Calculated properties

- Ge$_2$PtZr in Pmn2$_1$, orthorhombic, neutral Pt-on-Ge antisite defect (9-fold site), periodic cell with 32 atoms: DFT-PBE near-Fermi-level density of states (DOS, window half-width ≈ 0.4 eV) 0.388 states/eV per atom
- CHfN$_3$Zr$_3$ in P3m1, trigonal, O at the N position (next to 1 C, 3 Hf, 1 N and 3 Zr), 16.7% O doping: DFT-PBEsol near-Fermi-level density of states (DOS, window half-width ≈ 0.4 eV) 0.259 states/eV per atom
- C15 Cr$_2$Nb in Fd$\bar{3}$m, cubic, Ta at the Nb position, substitution level 1/8: DFT-PBE (remark: doubtful) near-Fermi-level density of states (DOS, window half-width ≈ 0.4 eV) 1.021 states/eV per atom
- C$_2$GeTi$_3$ in P6$_3$/mmc, hexagonal, Sn at the Ge position, substitution level 1/8: DFT-r2SCAN near-Fermi-level density of states (DOS, window half-width ≈ 0.4 eV) 0.300 states/eV per atom
- Ti2BSn in P63/mmc, neutral B vacancy, 32-atom cell: DFT-PBE near-Fermi-level density of states (DOS, window half-width ≈ 0.4 eV) 0.489 states/eV per atom
- Laves phase CsBi2 in Fd-3m, neutral Bi vacancy, 24-atom cell: r2SCAN+D3(BJ) (remark: doubtful) near-Fermi-level density of states (DOS, window half-width ≈ 0.4 eV) 0.350 states/eV per atom
- AuSn$_4$ in C2/c, monoclinic: optB88-vdW near-Fermi-level density of states (DOS, window half-width ≈ 0.4 eV) 0.422 states/eV per atom
- CoTaW$_2$ in F$\bar{4}$3m, cubic, neutral W monovacancy (next to 4 Co and 4 W), periodic cell with 32 atoms: DFT-r2SCAN (remark: not the ground state) near-Fermi-level density of states (DOS, window half-width ≈ 0.4 eV) 0.549 states/eV per atom, spin polarisation near the Fermi level 25.40 %, total magnetic moment per cell 10.4 Bohr magnetons, largest on-site spin moment 1.610 Bohr magnetons